According to r2SCAN meta-GGA, an O atom (bonded to 1 In, 1 Ga and 1 Zn; 3.12 Å from the defect) at interstitial H (charge -1; as a hydroxyl; nearest metals Ga at 2.4 Å, In at 2.6 Å, In at 2.7 Å, Ga at 2.7 Å and Ga at 2.9 Å) in amorphous InGaZnO4 of low density (5.53 g/cm³) (remark: not checked against measurements; a learned potential made the glass; metals trap two of the electrons, and in HSE06 such forms are almost never as stable as charge +1; without the cell's charged background, about 0.2 eV higher per unit of positive charge; with the core hole its sign may differ) has an O 1s XPS binding energy shift (initial-state approximation) referenced to the mean of all O sites in the defect-free film of -0.17 eV and an initial-state chemical shift of the O 1s XPS binding energy from the same atom's defect-free value of -0.16 eV.